First-principles data

NbNCl (space group Pmmn) was studied in r²SCAN, where its density equals 4.25 g/cm³, its energy above competing phases equals 19 meV/atom, its cohesive energy equals 5.53 eV/atom and its states at Fermi level equals 0.24 per eV per atom. The (113) surface of tetragonal TiNi11Be8 (space group #123) (spin-unpolarized) was studied in r²SCAN, where its surface energy equals 2.68 J/m². Within HSE06 with spin-orbit coupling where it matters, monoclinic BiHgSbS4 (space group #12) is found to have an electron effective mass of 0.41 electron masses. Within r2SCAN, at 300 K with vibrations, rhombohedral LuScO3 (lutetium scandium oxide) (space group #148) is found to have a volume at 300 K with vibrations by r2SCAN of 12.72 Å³ per atom. Within r²SCAN, monoclinic Ba2Au2Sn15 (space group #12) is found to have a volume of 35.5 Å³ per atom. Within Boltzmann equation in PET-MAD, on a structure that the potential relaxed and DFT didn't, tetragonal Ba4Bi2Te (space group #122) (temperature: 300) is found to have a share of the lattice thermal conductivity that is tunnelling between modes at 300 K by the Boltzmann equation in a learned potential of 14.00 %, a share of the heat-carrying phonons' scattering that is by four-phonon collisions at 300 K by the Boltzmann equation in a learned potential of 13.4 %, a free path beyond which half of the heat is carried at 300 K by the Boltzmann equation in a learned potential of 12.4 nm, a lattice thermal conductivity along a at 300 K by the Boltzmann equation in a learned potential of 1.05 W/(m K), a lattice thermal conductivity along b at 300 K by the Boltzmann equation in a learned potential of 1.05 W/(m K) and a lattice thermal conductivity along c at 300 K by the Boltzmann equation in a learned potential of 1.06 W/(m K). Within HSEsol, monoclinic KYSnS4 (space group #4) is found to have a theoretical least direct gap of 3.44 eV, a theoretical band gap with spin-orbit coupling of 3.31 eV, a density of 3.34 g/cm³ and an energy above competing phases of 47 meV/atom. CuTa2O6 (space group P21/c) (temperature: 300) was studied in Boltzmann equation in PET-OMat, on a structure that the potential relaxed and DFT didn't, where its mean lattice thermal conductivity at 300 K by the Boltzmann equation in a learned potential equals 3.48 W/(m K), its lattice thermal conductivity in its best direction at 300 K by the Boltzmann equation in a learned potential equals 3.81 W/(m K), its lattice thermal conductivity in its worst direction at 300 K by the Boltzmann equation in a learned potential equals 2.89 W/(m K), its ratio of the best direction's lattice thermal conductivity to the worst's at 300 K by the Boltzmann equation in a learned potential equals 1.32, its mean lattice thermal conductivity with one isotope of each element at 300 K by the Boltzmann equation in a learned potential equals 3.49 W/(m K) and its mean width of the phonons, as a share of their frequency, at 300 K by the Boltzmann equation in a learned potential equals 3.79 %. The (210) surface of orthorhombic LaAlN2 (space group #33) was studied in r²SCAN, where its surface energy equals 1.14 J/m². hexagonal TaP (tantalum monophosphide) (space group #187) (spin-orbit: if heavy) was studied in the bands' velocities (r2SCAN, with PBEsol's spin-orbit correction), where its plasma energy in r2SCAN, with any correction for spin-orbit coupling equals 1.71 eV. garnet-type Li3Lu3Mo2O12 was studied in r2SCAN+U, where its magnetic moment equals 0.00 μB per atom. Within r²SCAN, Hf3TiRu4 (space group Im-3m) is found to have a density of 12.59 g/cm³, an energy above competing phases of 29 meV/atom, a cohesive energy of 6.95 eV/atom and a states at Fermi level of 0.20 per eV per atom. Within r²SCAN, cubic PdGa2 (space group #225) is found to have a magnetic moment of 0.00 μB per atom. Within isotropic Eliashberg theory in PBEsol, tetragonal LiIn4Se5 (space group #87) is found to have a superconducting temperature by isotropic Eliashberg theory of 2.5 K. The (11-21) surface of hexagonal BaRh3Ge2 (space group #191) was studied in r²SCAN, where its surface energy equals 1.24 J/m². Within BSE on r2SCAN, (H3O)NO3 (space group R-3) is found to have a linear dichroism of the N K edge of 21.73 Mb and a depth of the N K edge's first peak under the conduction band by the Bethe-Salpeter equation of 7.0 eV. Within a model fitted to full electron-phonon transport (PBEsol, on bands fitted to HSE06's), 1T-SnSe2 (space group P-3m1) (remark: not converged) is found to have a best power factor with electrons, as a mean over directions, by a model fitted to full matrix elements of 21 μW/(cm K²). Within r²SCAN, kesterite Ag2ZnSiSe4 is found to have a volume of 24.1 Å³ per atom. monoclinic PdS2 (palladium disulfide) (space group #15) was studied in r2SCAN+rVV10, where its density equals 5.27 g/cm³, its energy above competing phases equals 23 meV/atom and its cohesive energy equals 3.85 eV/atom. In the lab, PdS2 (phase not stated) shows a density of 4.92 g/cm³ (phase prepared at 63 kbar, 1450 C, pycnometry). hexagonal Pa3Tc2PdSn3 (space group #189) was studied in r2SCAN, from the Fermi surface, where its mean plasma frequency equals 1.98 eV. ZnGa2SiAs4 (space group I-42m) was studied in a photodiode's simulation (drift-diffusion, with HSE06's gap and carriers and r2SCAN's spectrum), where its bandwidth-efficiency product equals 0.00 GHz and its quantum efficiency at 850 nm equals 0.00 %. Within r²SCAN, triclinic TlGaSi2O6 (space group #1) is found to have a formation energy of -2.48 eV per atom. The (110) surface of PaCoGe (space group F-43m) (no spin) was studied in r²SCAN, where its surface energy equals 1.61 J/m². Within QSGW with the vertex, Tl2HgSnTe4 (space group I-42m) is found to have a band gap by QSGW with the vertex of 0.63 eV and a least direct gap by QSGW with the vertex of 1.08 eV.